Calculated properties

HI* dissociation to H* + I* on I-precovered (6.5 nm⁻²) Al-terminated Al3Ta(110), in-plane cell area 1.4 nm² by RPBE//rev-vdW-DF2 (remark: the surface itself rearranges; the layer rearranges into a lower form than its reference; the layer rearranges into a higher form than its reference, and a lower one may exist; an adsorbed state may be short-lived; the layer has a lower arrangement that the search missed; the products may have a lower form, or attract) → activation energy of the reverse reaction from the separately adsorbed products 0.89 eV
elementary step SiH2Cl2* → SiH2Cl* + Cl* on CoSi2(111) (Si termination) with 1,4-diisopropyl-1,4-diazabutadiene pre-adsorbed at 0.7 per nm², 1.49 nm² cell, iPr-dad: 1,4-diisopropyl-1,4-diazabutadiene by RPBE//rev-vdW-DF2 → activation energy of the reverse reaction from the separately adsorbed products 1.40 eV, apparent activation energy relative to the gas-phase reactant 0.98 eV
surface reaction SiH2Cl2* → SiHCl2* + H* on the silicon-terminated (111) face of C54-phase TiSi2 at an initial C6H6 coverage of 1.7 per nm², in-plane cell area 1.82 nm² by optB88-vdW//rev-vdW-DF2 (remark: the same calculation in rev-vdW-DF2 missed its lab check on clean surfaces' barriers) → activation energy of the reverse reaction from the separately adsorbed products 0.59 eV, apparent activation energy relative to the gas-phase reactant -0.66 eV
the reaction OH* → H* + O* on Ni/Si-terminated NiSi(111) precovered with 13.0 O per nm², 1.16 nm² cell by rev-vdW-DF2 (remark: this method missed its lab check on clean surfaces' barriers; the surface itself rearranges; the layer rearranges into a lower form than its reference; an adsorbed state may be short-lived; the layer has a lower arrangement that the search missed; may include a further rebuilding of the surface) → activation energy of the reverse reaction from the separately adsorbed products 1.07 eV
surface reaction NiCl2(a) → NiCl(a) + Cl(a) on the Si termination of NiSi2(111) in the presence of 15.6 preadsorbed Si atoms per nm², in-plane cell area 1.15 nm² by r2SCAN+rVV10//rev-vdW-DF2 (remark: the same calculation in rev-vdW-DF2 missed its lab check on clean surfaces' barriers; an adsorbed state may be short-lived) → activation energy of the reverse reaction from the separately adsorbed products 0.44 eV
SiH3CH3* → SiH2CH3* + H* over RuSi(110) in the CsCl structure type, Ru/Si-terminated, carrying 2.1 TMM/nm², 0.97 nm² cell, tmm: trimethylenemethane by RPBE//rev-vdW-DF2 → activation energy of the reverse reaction from the separately adsorbed products 0.72 eV, apparent activation energy relative to the gas-phase reactant -0.01 eV, ETS(covered) − ETS(clean), both relative to the gas phase 0.47 eV
the reaction HCHO* → HCO* + H* on Ru(0001) precovered with 0.6 cymene per nm², 1.59 nm² cell, cymene: p-cymene by r2SCAN+rVV10//rev-vdW-DF2 (remark: the same calculation in rev-vdW-DF2 missed its lab check on clean surfaces' barriers; an adsorbed state may be short-lived) → activation energy of the reverse reaction from the separately adsorbed products 0.41 eV
surface reaction SiHCl3_ad → SiHCl2_ad + Cl_ad on Si-terminated Mo3Si(110) in the presence of 5.9 coadsorbed I per nm², in-plane cell area 1.35 nm² by optB88-vdW//rev-vdW-DF2 (remark: the same calculation in rev-vdW-DF2 missed its lab check on clean surfaces' barriers; an adsorbed state may be short-lived; the layer rearranges into a higher form than its reference, and a lower one may exist; only an estimate, as no saddle converged) → activation energy of the reverse reaction from the separately adsorbed products 0.33 eV
decomposition of Ni(CH2CHCH2)* to Ni(CH2CHCH)* + H* over Al/Ni-terminated NiAl(110) in the presence of coadsorbed Al(CH3) (6.4 nm⁻²), in-plane cell area 0.94 nm² by RPBE//rev-vdW-DF2 (remark: the layer rearranges into a higher form than its reference, and a lower one may exist; an adsorbed state may be short-lived) → activation energy of the reverse reaction from the separately adsorbed products 0.21 eV
reaction SiH3CH3* → CH3* + SiH3* on Ni-terminated δ-Ni2Si(100) (axes b < a < c) precovered with 13.4 Si per nm², in-plane cell area 1.05 nm² by RPBE//rev-vdW-DF2 (remark: the surface itself rearranges) → activation energy of the reverse reaction from the separately adsorbed products 3.03 eV, apparent activation energy relative to the gas-phase reactant 1.89 eV
reaction CN* → C* + N* on Al/Co-terminated CoAl(110) precovered with 4.4 N per nm², in-plane cell area 0.91 nm² by rev-vdW-DF2 (remark: this method missed its lab check on clean surfaces' barriers; the program warned about an electronic state; the layer rearranges into a higher form than its reference, and a lower one may exist; the surface itself rearranges) → activation energy of the reverse reaction from the separately adsorbed products 1.18 eV